Ta5W (space group P4/mmm) by GGA-PBEsol → computed band-gap energy 0.0 eV
GaAlSb2 (space group Pmm2) by DD-r²SCANH → computed band-gap energy 1.3 eV